r²SCAN+rVV10 run on La2ZnS4 (space group Pnma) finished: mean on site force constant (La) = 120 N/m, mean on site force constant (Zn) = 101 N/m, mean on site force constant (S) = 100 N/m